First-principles data

a Si dangling bond (backed by two C and one N) with Al substituted for the Si, near the interface of nitrided SiO$_{2}$ on 4H-SiC(11-20) (depth 0.7 Å in 4H-SiC, interface 2) was studied in HSE06 (remark: one site in one model), where its total spin magnetization in charge state +1 equals 1 Bohr magnetons, its shortest bond length of the Al atom, to N, charge state +1 equals 1.741 Å, its IAO charge of the Al atom, charge state +1 equals 1.17 e and its largest local magnetic moment by Hirshfeld analysis, on C, charge state +1 equals 0.59 Bohr magnetons.
an As dangling bond (backed by two Ga and one In) with O in place of the As near the interface of Al2O3 on In0.5Ga0.5As(110) (1.0 Å into the In0.5Ga0.5As from interface 2, the lower (110) face of In0.5Ga0.5As against Al2O3) was studied in HSE06 (remark: one site in one model), where its total spin magnetization in charge state 0 equals 0.00 Bohr magnetons, its shortest bond length of the O atom, to Ga, charge state 0 equals 1.795 Å and its IAO charge of the O atom, charge state 0 equals -0.82 e.
Within HSE06, an O vacancy with 2 La in place of 2 Hf beside it near the interface of amorphous HfO2 on amorphous SiO2 (1.2 Å into the amorphous HfO2 from interface 1) (remark: one site in one model) is found to have a total spin magnetization in charge state -2 of 0.00 Bohr magnetons.